- diamond-cubic Ge (Fd-3m), Pt on Ge's site, net spin 1 μB at charge -1 and 0 μB at charge -2: DD-r2SCAN (remark: the spin is unsure) trap level E_t − E_v (-/2-) 0.66 eV, trap depth E_c − E_t (-/2-) 0.05 eV [experimental value: Ge (Fd-3m): defect level above the valence band 0.5 eV (single crystal, for Pt, acceptor, second level), defect level below the conduction band 0.2 eV (for Pt, second acceptor level)]
- amorphous Al2O3 surface with an OH density of 7.2 nm⁻², WCl5 adsorbed on a full inhibitor layer of aniline (bound by aniline + OH* → C6H6N* + H2O; 4.5 per nm²), less one molecule per cell,, cell footprint 1.11 nm²: transition-state theory on optB88-vdW//r2SCAN+rVV10 (remark: not checked against measurements; one patch of a glass that a learned potential made; the slab has a lower form; with estimated vibrations) molecular desorption activation energy from the local Arrhenius slope at 400 °C 0.67 eV, log10 of the molecular desorption rate constant in s⁻¹ at 250 °C 10.2, log10 of the molecular desorption rate constant in s⁻¹ at 400 °C 11.7, log10 of the molecular desorption rate constant in s⁻¹ at 550 °C 12.6
- C dangling bond (backed by three C) near the interface of SiO2 on diamond(111), 0.8 Å into the diamond from interface 2, total charge 0, reaction: C• + H2 → C-H + H: r²SCAN (remark: one path at one site in one model; only H's modes are counted; not checked against measurements) zero-point energy of the transition state minus that of the reactant state, with hydrogen -0.070 eV, zero-point energy correction to the forward activation energy, with deuterium -0.049 eV, ΔZPE of the reverse barrier with hydrogen -0.064 eV, ZPE correction to the reverse activation energy (D) -0.045 eV, ZPE correction to the reaction energy (H) -0.006 eV, zero-point energy correction to the reaction energy, with deuterium -0.004 eV
- AlCl2 adsorbed on Ru(0001): r2SCAN+rVV10//rev-vdW-DF2 (remark: the same calculation in rev-vdW-DF2 missed its lab check; some starts fell apart, so it may be short-lived) formation energy referenced to solid Al and gas-phase HCl and H2 -4.24 eV
- 3C-SiC (F-43m), Pd on Si's site, charge +2, no free-carrier scattering, 1e20 defects/cm³: HSE06 (partly with r2SCAN force constants) + T-matrix and Boltzmann transport (remark: the same calculation in r2SCAN missed its lab check on dopants that give free carriers; the defect's scattering is probably a little low; may not be converged in the phonon mesh; from a small supercell, whose images affect the defect strongly) κ_ph at 300 K for a 20 nm phonon-boundary scattering length 30.3 W/mK, κ_ph at 300 K for a 100 nm phonon-boundary scattering length 65.8 W/mK, κ_ph at 300 K for a 1000 nm phonon-boundary scattering length 105 W/mK
- reaction Ni(CH2CHCH2)(Cp)* → Ni(cyclo[CCHCHCHCH])(CH2CHCH2)* + H* on Ni-terminated δ-Ni2Si(100) (axes b < a < c): harmonic transition-state theory on RPBE//rev-vdW-DF2 (remark: close to its periodic image, so may depend on the cell's size; the barrier may be too low, as DFT didn't follow the whole path) log10 of the forward rate constant in s⁻¹ at 200 °C -1.9, log10 of the forward rate constant in s⁻¹ at 300 °C 0.8, log10 of the forward rate constant in s⁻¹ at 400 °C 2.7, log10 of the backward rate constant in site⁻¹ s⁻¹ at 300 °C and unit coverages -0.1, log10 of the probability of reaction per surface impingement from the gas at 300 °C -6.8
- ZnGaInO4 (P2/m), N(O)-V(O) pair, cation-ordered, O sites with 2 Ga + 2 Zn (mean 2.03 Å) and 3 In + 1 Zn (mean 2.12 Å) neighbours, moment 1 μB in charge state +2 and 0 μB in charge state +1, metastable configuration at charge +1: r²SCAN (remark: the pair isn't bound at some charges; such energies were too low in their lab check) photon energy of vertical emission on electron capture at charge +2, if radiative 0.24 eV, vertical valence-band-to-defect transition energy, initial charge +2 1.55 eV
- dissociation of adsorbed N2H4 into adsorbed NH2NH and H on NH-precovered Ir(111) (3.9 NH per nm²), 1.03 nm² of surface per periodic cell: r2SCAN+rVV10//rev-vdW-DF2 (remark: the same calculation in rev-vdW-DF2 missed its lab check on clean surfaces' barriers; the layer has a lower arrangement that the search missed; the search may have missed a lower arrangement of the layer) activation energy from the adsorbed reactant 0.69 eV, reverse E_a relative to isolated adsorbed products 0.72 eV, coverage-induced shift of the transition-state energy from its clean-surface value, both relative to the gas phase 0.49 eV
- CuCl2(001) surface, top Cu atom (originally bonded to 4 Cl) carrying 2 HCOO (the surface has 2 Cl fewer), simulation cell with a 1.67 nm² cross-section parallel to the surface: r2SCAN+rVV10 (remark: a lower magnetic state may exist; a state may be metastable) atoms-in-molecules (AIM) Bader charge of Cu 1.13 e, combined Bader charge of the ligands -1.21 e, Δz of the Cu atom (positive outward) 0.00 Å, shortest Cu-surface bond distance, d_min 2.25 Å, number of bonds still linking the Cu atom to the surface 2
- alpha-TeO2 (P4_12_12), P(Te): r²SCAN r_min(P–O), charge state q = +1 1.51 Å, displacement of P from the lattice site in charge state +1 0.53 Å, r_min(P–O), charge state q = 0 1.48 Å, displacement of P from the lattice site in charge state 0 0.58 Å, r_min(P–O), charge state q = -1 1.46 Å, displacement of P from the lattice site in charge state -1 0.64 Å
- gaseous CuCl(NCMe)⁻, doublet, anion of: (acetonitrile)chlorocopper: ωB97X-D3(BJ) Cu–Cl distance 2.141 Å, Cu–N distance 1.840 Å, Cl–Cu–N angle 178 degrees
- amorphous 4:1:1 indium-gallium-zinc oxide, O atom (bonded to 3 In; 2.99 Å from the defect) at an O vacancy (charge 0; the missing O was bonded to 3 In and 1 Zn; nearest metals In at 1.9 Å, In at 2.0 Å, In at 2.4 Å, Zn at 2.7 Å and Ga at 3.6 Å): r²SCAN (remark: such values missed their lab check; a learned potential made the glass; it may ionize in a larger cell) ¹⁷O NMR quadrupolar coupling parameter C_Q 4.20 MHz, EFG asymmetry parameter η 0.28
- third intermediate in the aqueous cleavage of the Si-O bond of Si(OH)3-OGa(OH)2(H2O) (a cluster model of a silicate of Ga) by water (helped by H3PO4), 3 further explicit waters, etchant at 1 mol/L, associative path; at this point: adduct: ωB97M-V/SMD//B3LYP-D4 Wiberg bond index (WBI) for the Si-O bond to the departing group 0.42, IAO charge on the central Si atom 1.88 e, IAO charge q(O) of the leaving atom -0.82 e
- aqueous-phase hydrolysis of the Si-O linkage by H3O⁺ in the Si(OH)2F-OSiH3 cluster representing SiO2, associative attack at 1 molar etchant, with 4 more water molecules included explicitly: ωB97M-V/C-PCM//B3LYP-D4 (remark: this method missed its lab check; the change with temperature is unreliable; probably too high, as the hydronium must stay beside the bond) log10 k (Eyring, per bond, k in s⁻¹, 80 °C, 1 M etchant) -1.9, log10 k (Eyring, per bond, k in s⁻¹, 160 °C, 1 M etchant) -1.3
- the gas-phase reaction Os(PF3)4 → Os(PF3)3 + PF3: a collision-limit estimate on ωB97M-V//PBE0-D3(BJ) (remark: not checked against measurements; a ground state's spin is unsure) upper bound on log10(k∞/s⁻¹) at 200 °C -4.4, upper bound on log10(k∞/s⁻¹) at 300 °C -0.2, upper bound on log10(k∞/s⁻¹) at 400 °C 2.8
- monoclinic (P21/c) HfO2 with Pr on 6.25% of the cation sites and compensating vacancies on 1.56% of the O sites, stress-free, one quasi-random Hf30Pr2O63 cell: HSE (remark: not checked against measurements; 4f levels left out) theoretical bandgap (counting any defect levels) 5.1 eV
- GaN, O(i), charge -1, spin 1/2, about Cs symmetry, nucleus: Ga with 4 N at 1.94 to 2.01 Å and 1 O at 2.11 Å, 1.94 Å from the atom with the most spin, mean of 2 alike: r2SCAN on HSE06 geometries (remark: this charge is never the stable one) C_Q(⁶⁹Ga) -20.7 MHz, spin density integrated over the atom's Voronoi cell -0.006 electrons
- amorphous SiO2 with 4.1 OH per nm², reaction [C4H10O3P]* + Mo(CO)6 → [C4H10O3P]Mo(CO)5* + CO at a full inhibitor layer of butylphosphonic acid (bound by BuPO3H2 + OH* → PC4H10O3* + H2O; 3.4 per nm²), less one molecule per cell,, 1.45 nm² cell: ωB97M-V//r2SCAN+rVV10 (remark: not checked against measurements; an unconfirmed saddle; one patch of a glass that a learned potential made; the slab has a lower form) ΔE_TS (vs. separated reactants) 0.41 eV, barrier height measured from the adsorbed state 1.40 eV
- gas-phase reaction WCl5 + SiH4 → WHCl4 + SiH3Cl: ωB97M-V//PBE0-D3(BJ) (remark: not checked against measurements; spin-orbit coupling is treated only roughly) ΔH_298K for the reaction -0.7 kJ mol⁻¹, Gibbs energy change on reaction at 298 K and 1 bar -11 kJ mol⁻¹, Gibbs energy change on reaction at 500 K and 1 bar -18 kJ mol⁻¹, Gibbs energy change on reaction at 700 K and 1 bar -25 kJ mol⁻¹
- clean (10-10) face of InN, reaction Ge (adatom) + In (top layer) → Ge (top layer) + In (adatom) (an adatom's exchange into the top layer), cell cross-section 1.61 nm² parallel to the surface: transition-state theory on rev-vdW-DF2//r2SCAN+rVV10 (remark: not checked against measurements) log10 k (k in s⁻¹) at 400 °C 7.4, log10 k (k in s⁻¹) at 550 °C 8.3, log10 k (k in s⁻¹) at 700 °C 8.9
- RuSi (Pm-3m), free-standing (100) slab, 1.02 nm thick,, 7 atomic layers, symmetric Si termination: r²SCAN (remark: this method missed its lab check on elements' work functions; magnetic here, unlike the bulk, perhaps spuriously) work function 5.14 eV
- gaseous TiCl3(OSiMe3)⁻, doublet, anion of: trichloro(trimethylsiloxo)titanium: ωB97X-D3(BJ) ZPE correction 3.247 eV
- β-Ga2O3 (C2/m) with Mo on 2.5% of the Ga sites (9.5×10²⁰ cm⁻³), periodic array of neutral dopants, site beside 6 O, at the undoped r2SCAN lattice, no spin-orbit coupling: r²SCAN (remark: not checked against measurements) theoretical mean energy of the second-lowest majority-spin impurity band in the gap (above the valence band edge) 2.66 eV, theoretical bottom of the second-lowest majority-spin impurity band in the gap (above the valence band edge) 2.62 eV, theoretical top of the second-lowest majority-spin impurity band in the gap (above the valence band edge) 2.70 eV, filling of the second-lowest majority-spin impurity band in the gap 100 %, share on Mo of the second-lowest majority-spin impurity band in the gap 79 %, fraction of the second-lowest majority-spin in-gap impurity band localized on the neighbors of Mo 14 %
- rutile GeO2 (P4_2/mnm), H(i), Cs geometry, charge q = +1: RPBE at r2SCAN's lattice d(H–O) at the defect 1.000 Å, H···O distance from the defect H atom to the nearest acceptor it points toward 1.853 Å
- TiN (Fm-3m), in uniaxial strain normal to (110), lateral lattice held: r²SCAN (remark: run without spin, though a magnetic state lies lower at the highest stress; past the first instability in r2SCAN) lowest vibrational frequency of a small supercell strained 9% in tension (rigid translations removed, imaginary shown as negative) -0.96 THz, lowest vibrational frequency of a small supercell strained 12% in tension (rigid translations removed, imaginary shown as negative) -2.42 THz, lowest vibrational frequency of a small supercell strained 21% in tension (rigid translations removed, imaginary shown as negative) -4.02 THz
- near-interface dangling-bond defect on a Si atom bonded to three O atoms, in SiO2 on (001) silicon (model 2), 2.6 Å into the amorphous SiO2 from interface 1, total charge 0, reaction: Si• + H2O → Si-OH + H: RPBE (remark: one path at one site in one model; not checked against measurements) ΔE‡ (forward) 1.07 eV, activation energy of the reverse reaction 1.11 eV, ΔE_rxn -0.05 eV
- polar orthorhombic (Pca21) ZrO2 with Lu on 6.25% of the cation sites and compensating vacancies on 1.56% of the O sites, film orientation (111), -2% biaxial strain, Zr30Lu2O63 simulation cell, one quasi-random structure: r2SCAN+rVV10 density ρ 6.361 g cm⁻³, effective polar phonon frequency 312 1/cm
- surface-hydroxylated m-HfO2(-111) (2.3 OH_t and 2.3 OH_br per nm²), surface Hf atom (bonded to 6 O, and to N of the adsorbate; 1.7 Å below the adsorbate-free surface's top heavy atom; one of 2 alike) beside the adsorbed product of the step O-Hf(NEtMe)3* → O-Hf(NEtMe)(NMeCHMe)* + HNEtMe (earlier: Hf(NEtMe)4 binds at O-H and loses NEtMe as HNEtMe), surface coverage 0.76 nm⁻²: r2SCAN on r2SCAN+rVV10 geometries (remark: the product may have lower forms; less sure, as electrons probably drifted into a level that the hole pulls down) final-state Bader charge of Hf, including the core-hole charge 2.72 e
- bare Mo(110) surface, surface Mo atom (bonded to 10 Mo, and to 3 C of the adsorbate; 0.1 Å above the adsorbate-free surface's top heavy atom) beside reacted thiophene (rearranged), surface coverage 0.89 nm⁻²: r2SCAN+rVV10 (remark: other products may be lower) shortest Mo–Mo bond length 2.64 Å, longest Mo-Mo bond distance 3.17 Å, length of the shortest molybdenum–carbon bond to the adsorbate 2.25 Å, longest Mo–C bond length to the adsorbate 2.59 Å
- rutile TiO2 with 1 Mg for Ti and 1 O vacancy in 16 formula units, lowest arrangement found, stress-free, space group Cm, the ideal rutile cell's axes a ≤ b: GGA-PBEsol (remark: the same calculation in r2SCAN+rVV10 missed its lab check; the cell is polar, so this may be a frozen ferroelectric's response; undoped rutile TiO2 comes out much too soft) soft-mode frequency along the a axis 55 1/cm, soft-mode frequency along the b axis 55 1/cm, soft TO mode frequency for E ∥ c 109 1/cm, relative contribution of the soft mode to the lattice dielectric constant along a 0.45, soft-mode fraction of the ionic dielectric tensor component ε_ion,bb 0.45, soft-mode share of the c-axis lattice permittivity 0.47
- W-doped In2O3 (Ia-3, 9.5×10²⁰ cm⁻³, 3.12% of In sites substituted), neutral impurity under periodic boundary conditions, site surrounded by 6 O, site-symmetry group 2, cell held at the undoped r2SCAN lattice, without spin-orbit coupling: HSE06 on r2SCAN geometries (remark: this method missed its lab check; another form is close in energy, and other methods may prefer it) E_F relative to the VB edge 3.764 eV, energy upshift ΔE of the fundamental absorption edge 1.181 eV, electron optical effective mass 0.380 mₑ, unscreened plasma frequency 1.86 eV
- N_O defect in a-In-Ga-Zn-O with a cation ratio of In:Ga:Zn = 2:1:3, O site originally coordinated by two Zn (1.88, 1.92 Å) and one In (2.04 Å), Fermi level at the CBM, referenced to ½N2 and ½O2: r²SCAN (remark: a learned potential made the glass; not checked against measurements, and a related check on crystals missed; one site in one model) formation energy of the defect in the -1 charge state 4.54 eV